Task: estimate the r²SCAN result for rhombohedral Ag2Sn2Te3 in No. 166.
Answer: high-frequency dielectric constant ε∞ (r2SCAN) 28.30

Task: estimate the r2SCAN+rVV10 result for Cs2KCl3 in Cmcm.
Answer: total magnetic moment per atom 0.00 μ_B/atom

Task: estimate the HSE result for hexagonal Sc2O2S (scandium oxysulfide) in No. 194.
Answer: calculated Eg (direct) 3.78 eV

Q: What does r2SCAN+rVV10 give for Fr2LiIr(CN)6 in Fm-3m?
A: The G-modulus is 8 GPa and the Young's modulus is 23 GPa.

Task: estimate the r2SCAN+U result for triclinic LiCr2F6 in No. 1.
Answer: heat of formation -2.94 eV per atom

Task: estimate the an optimally tuned hybrid (PBE-based) result for rhombohedral Ba5H8Cl2 in No. 160.
Answer: SR exact-exchange weight from optimal tuning 35.3 % and spread Ω of the Wannier function used in the optimal tuning 2.39 Å²

Task: estimate the GGA-PBE result for orthorhombic Ca4Be5B2N8 in No. 35.
Answer: heat of formation -1.06 eV per atom

Task: estimate the HSEsol result for orthorhombic Fr2AgTaS4 in No. 70.
Answer: total magnetic moment per atom 0.00 μ_B/atom